| crystal | space group | case | method | remark | result |
|---|---|---|---|---|---|
| MgCdTe2 | C2/m | neutral tellurium-site vacancy (next to 4 Cd and 2 Mg), 48-atom simulation cell | r2SCAN+SOC | - | N(E) within ~0.4 eV of EF 0.098 states/eV per atom |
| AgNCO | P2_1/m | manganese replacing silver, 1/8 substitution | r2SCAN+D3(BJ) | - | net spin magnetization integrated over the cell 4 μ_B; maximum atom-resolved spin moment 3.631 μ_B |
| La2SnI2 | P-3m1 | sheet, 2 layers | HSEsol | - | calculated minimum direct band gap 0.694 eV |
| A15 Nb3Pt | Pm-3n | nickel replacing platinum, 25% Ni doping | AM05 | doubtful: the average over energy may be far from the value at the Fermi level itself, and can even change the other way | N(E) within ~0.4 eV of EF 1.085 states/eV per atom |
| PbI2 | P3m1 | ultrathin sheet, N = 4 layers | HSE12 | - | ionization potential 6.84 eV |
| Ta3Nb4Fe | P4/mmm | neutral tantalum-site vacancy (14-fold site), 32-atom simulation cell | DFT (PBEsol) | doubtful | net spin magnetization integrated over the cell 2.599 μ_B |
| BaMg2Ge2 | - | thin film exposing the (100) face, thickness t ≈ 9 Å | optB86b-vdW | - | N(E) within ~0.2 eV of EF 0.318 states/eV per atom |
| KLiS(100) surface | P4/nmm | film thickness 17.1 Å | HSE06 hybrid DFT | - | calculated band-gap energy 3.39 eV |
| Co2AgAl | P3m1 | - | r2SCAN meta-GGA | - | N(E) within ~0.2 eV of EF 0.436 states/eV per atom; average band velocity magnitude at EF 4.274 10⁵ m/s; spin polarization near EF -35.41 %; maximum atom-resolved spin moment 2.080 μ_B |
| La3In2Ga2 | C2/m | - | r2SCAN+SOC | - | N(E) within ~0.2 eV of EF 0.724 states/eV per atom |
| Co3PdNi2 | P3m1 | - | MACE-MPA-0 (machine-learned potential) | - | V/N 11.8 Å³/atom |
| BaAu3Ge | C2/m | zinc replacing gold (4-fold site), 1/18 substitution | r2SCAN meta-GGA | - | lattice constant a 9.112 Å; b-axis length 9.175 Å; unit cell dimension c 5.584 Å; average distance from the dopant site to its 4 nearest neighbors 2.656 Å; relative change in volume per atom -0.709 % |